Simulation summary

| compound | space group | case | theory | elastic Debye temperature [K] |
|---|---|---|---|---|
| SnSi5 | C222 | - | MACE-MPA-0 (machine-learned potential) | 406.0 |
| K2CdSnI6 | R3 | - | DFT (PBEsol) | 107.5 |
| trigonal ordered Mg0.5Zn0.5MoN2 | P-3m1 | - | DFT (PBEsol) | 653.5 |
| rhombohedral GaCdPSe | R3m | - | r2SCAN meta-GGA | 288.9 |
| Ba5Bi2OSe | P4/mmm | on the lattice of Ba5Bi2OTe | DFT (PBEsol) | 179.3 |
| rhombohedral RhLiS2 | R-3m | - | DFT (PBEsol) | 351.0 |
| cubic GaCo2Ge | Fm-3m | same cell size and shape as Co2AlGe | r2SCAN meta-GGA | 395.4 |
| orthorhombic ordered In0.75Ga0.25As0.5Sb0.5 | Pmm2 | - | DFT-LDA | 227.6 |